DFT results

SCAN+rVV10 gives WNb in P21/m an electronic density of states near the Fermi level (within about 0.2 eV) of 0.629 states/eV per atom and an average Fermi velocity of 6.484 10⁵ m/s.

HSE06 predicts that VNb₄N₅ in P6̄m2 has an electronic density of states near the Fermi level (within about 0.2 eV) of 0.033 states/eV per atom, an arithmetic mean of the Voigt and Reuss shear moduli of 252.5 GPa, a Young's modulus E in the Hill approximation of 611.7 GPa, an elastic stiffness c11 of 653.7 GPa, an elastic stiffness c12 of 211.5 GPa and an elastic stiffness c13 of 141.3 GPa.

HSE06 predicts that MnGaGe in P4/nmm (-1.6% axial strain in the [100] direction) has an electronic density of states near the Fermi level (within about 0.2 eV) of 0.216 states/eV per atom, a near-EF spin polarization of 2.36 % and a maximum local spin moment of 3.996 μ_B. When unstrained MnGaGe (Cu2Sb type, P4/nmm) is measured, the ordered moment is 1.66 μB (for Mn, M(I) site).

r²SCAN predicts that Cu₃BiSe₄ in C2/m has an electronic density of states near the Fermi level (within about 0.2 eV) of 0.400 states/eV per atom.

PBEsol gives VCu₂Zn in P4/mmm an electronic density of states near the Fermi level (within about 0.2 eV) of 0.694 states/eV per atom, an average Fermi velocity of 4.393 10⁵ m/s, an arithmetic mean of the Voigt and Reuss shear moduli of 57.58 GPa, a Young's modulus E in the Hill approximation of 154.3 GPa, an elastic stiffness c11 of 225.7 GPa and an elastic stiffness c12 of 111.9 GPa.

HSEsol gives W4TiC5 in P-6m2 an electronic density of states near the Fermi level (within about 0.2 eV) of 0.208 states/eV per atom, a near-EF spin polarization of 32.41 % and a maximum local spin moment of 0.374 μ_B.

r²SCAN+SOC gives MgHg3S2Se2 in R-3m an electronic density of states near the Fermi level (within about 0.2 eV) of 0.389 states/eV per atom.

optB86b-vdW predicts that TaCo₂As₂ in P3̄m1 (in the TaCo₂P₂ lattice) has an electronic density of states near the Fermi level (within about 0.2 eV) of 0.521 states/eV per atom.

mBEEF gives WC-type hafnium monosulfide ((112̄0)-plane biaxial strain: -1.2%) an electronic density of states near the Fermi level (within about 0.2 eV) of 0.063 states/eV per atom, an elastic strain energy of 4.486 meV atom⁻¹ and a mean in-plane stress σ∥ (positive = tensile) of -3.608 GPa.

HSE06 gives Sc₆O in P3̄1m (at 2 gigapascals) an electronic density of states near the Fermi level (within about 0.2 eV) of 1.053 states/eV per atom.

r²SCAN+rVV10 predicts that Hf₄RhIn in P4/mmm ((001)-plane biaxial strain: -2.4%) has an electronic density of states near the Fermi level (within about 0.2 eV) of 0.623 states/eV per atom.

BEEF-vdW predicts that PdAg₄Sn in C2/m has an electronic density of states near the Fermi level (within about 0.2 eV) of 0.315 states/eV per atom.